Computed values

Q: What does r²SCAN give for Hf5N5O2 (space group C2/m) (-0.5% uniaxial deformation along [010])?
A: The V/N is 11 Å³/atom.